First-principles data

| formula | method | remark | maximum possible log10 k∞ at 200 °C, k∞ in s⁻¹ | maximum possible log10 k∞ at 300 °C, k∞ in s⁻¹ | maximum possible log10 k∞ at 400 °C, k∞ in s⁻¹ |
|---|---|---|---|---|---|
| gas-phase reaction PdF2 → PdF + F | a collision-limit estimate on PBE0-D3(BJ) | not checked against measurements; spin-orbit coupling is treated only roughly; a ground state's spin is unsure | -15.6 | -10.0 | -6.0 |
| gas-phase reaction SiFCl3 → SiCl3 + F | a collision-limit estimate on ωB97M-V//PBE0-D3(BJ) | not checked against measurements | -53.4 | -41.0 | -32.3 |